Simulation summary

La5Ga4Al (P4/mmm), (110) surface plane, 10.5 Å thick film by HSE06 -> density of states within about 0.2 eV of the Fermi energy 0.463 states/eV per atom
LuLaO2 (R-3m), (11-20) surface plane, 6.7 Å thick film by SG4 -> density of states within about 0.2 eV of the Fermi energy 0.549 states/eV per atom
Ti2MoAu (Fm-3m), (110) surface plane, 4.5 Å thick film by r2SCAN -> density of states within about 0.2 eV of the Fermi energy 0.977 states/eV per atom
CaLaPdAu (F-43m), (110) surface, 12.7 Å film by HSEsol+SOC (remark: doubtful) -> density of states within about 0.2 eV of the Fermi energy 0.594 states/eV per atom
V7Sn (I4/mmm) by vdW-DF3-opt1 -> density of states within about 0.2 eV of the Fermi energy 1.330 states/eV per atom
Zr4NbC4 (I4/m), (001) surface plane, 9.3 Å thick film by r2SCAN -> density of states within about 0.2 eV of the Fermi energy 0.414 states/eV per atom
Eu (P63/mmc), (10-10) surface, 9.9 Å film by HSE06 -> density of states within about 0.2 eV of the Fermi energy 0.816 states/eV per atom, spin polarization around the Fermi energy 11.92 %, largest on-site spin moment 7.596 μB
Nb4Mo3Cr (P4/mmm), (110) surface plane, 9.0 Å thick film by HSE12 (remark: doubtful) -> density of states within about 0.2 eV of the Fermi energy 0.598 states/eV per atom
HfZr2Zn3 (P4/mmm), (110) surface plane, 11.6 Å thick film by PBEsol -> density of states within about 0.2 eV of the Fermi energy 0.898 states/eV per atom
Co2Cu5 (I4/mmm), (101) surface plane, 10.0 Å thick film by r2SCAN+rVV10 -> density of states within about 0.2 eV of the Fermi energy 0.460 states/eV per atom, spin polarization around the Fermi energy -33.90 %, largest on-site spin moment 2.094 μB
LaRuCo2 (R3m) by PBEsol -> density of states within about 0.2 eV of the Fermi energy 0.934 states/eV per atom, Fermi velocity averaged over the Fermi surface 2.568 10⁵ m/s, spin polarization around the Fermi energy -33.68 %, VRH shear modulus G 44.81 GPa, VRH Young's modulus 118.6 GPa, C11 252.4 GPa
MgZn6Ga2 (Immm), (010) surface plane, 11.1 Å thick film by PBEsol -> density of states within about 0.2 eV of the Fermi energy 0.343 states/eV per atom
Rh3Pt7, (100) film, approx. thickness: 14 Å, orientation: {110} (parent cubic basis), substitution: Pd for outermost Pt by PBEsol -> density of states within about 0.2 eV of the Fermi energy 1.899 states/eV per atom
MnAu2Ag6 (C2/m), (001) surface, 12.1 Å film by LDA -> density of states within about 0.2 eV of the Fermi energy 0.395 states/eV per atom, spin polarization around the Fermi energy -22.15 %, largest on-site spin moment 3.985 μB
La3RuIn (P63/mmc), (10-10) surface, 19.5 Å film by r2SCAN+rVV10 -> density of states within about 0.2 eV of the Fermi energy 0.669 states/eV per atom
HfPtPd2 (Cmcm) by r2SCAN -> density of states within about 0.2 eV of the Fermi energy 0.253 states/eV per atom
CaYPt2 (Fm-3m), (110) surface plane, 7.3 Å thick film by PBEsol -> density of states within about 0.2 eV of the Fermi energy 0.507 states/eV per atom
Ru5Pt4 (I4/mmm) by r2SCAN+SOC -> density of states within about 0.2 eV of the Fermi energy 0.857 states/eV per atom
Y4Ag2ZnAl (R-3m), (10-10) surface plane, 4.4 Å thick film by rev-vdW-DF2 -> density of states within about 0.2 eV of the Fermi energy 1.087 states/eV per atom
AuSn (P4/mmm) by PBEsol -> density of states within about 0.2 eV of the Fermi energy 0.430 states/eV per atom, Fermi velocity averaged over the Fermi surface 12.03 10⁵ m/s
Nb2Sn3 (Cmce), (001) surface plane, 10.6 Å thick film by r2SCAN -> density of states within about 0.2 eV of the Fermi energy 0.595 states/eV per atom
Sc6BiO12 (R-3), (10-11) surface plane, 11.9 Å thick film by r2SCAN+D3(BJ)-ATM -> density of states within about 0.2 eV of the Fermi energy 0.429 states/eV per atom
MgLa2Co2 (P4/mbm), (100) surface plane, 10.9 Å thick film by HSE06 -> density of states within about 0.2 eV of the Fermi energy 0.528 states/eV per atom
NiCuAl2 (Fm-3m), (110) surface plane, 4.1 Å thick film by HISS (remark: doubtful) -> density of states within about 0.2 eV of the Fermi energy 0.207 states/eV per atom